Simulation summary

According to GW (G₀W₀@r²SCAN), AlBMgO4 (Pnma) has a calculated band gap of 9.99 eV.

At the r²SCAN+rVV10 level, PdS6Ta2 (C2/m) shows an exfoliation energy of 22.2 meV/Å².

At the r2SCAN level, C4LuNdNi2 (Amm2) shows a volume of 12.3 Å³/atom.

At the r2SCAN level, the (010) surface of ThRhGe (Pnma) (remark: perhaps lowered by a distortion) shows a surface energy of 1.24 J/m2.

According to r2SCAN, AlGeRb (001) (P4/nmm) has a surface energy of 0.06 J/m2.

At the r²SCAN+rVV10 level, STeTi (P3m1) shows a volume of 23.9 Å³/atom.

According to LDA, As solute in (001)-oriented Ge (−1% strain) in contact with Sb at Δμ = −0.2 eV has a surface energy of 0.588 J/m², a clearing potential of -0.670 eV, a mean surface stress of 0.187 N/m, a distance to a phase boundary of 0.47 eV and a segregation energy of -0.829 eV.

At the r²SCAN+rVV10 level, AlBrSe2Tl2 (110) (Cccm) shows an ionization energy of 5.59 eV.